{"formula": "C substituting for N near the interface of Al2O3 on GaN(0001)", "case": "1.5 Å from the Al2O3/Ga-face GaN(0001) interface (interface 1), on the GaN side", "xc": "hybrid DFT (HSE06)", "remark": "one site in one model; a metastable level; includes a wider rearrangement of the stack; this method missed its lab check", "transition level above valence band of GaN (+2/+1) [eV]": 1.16}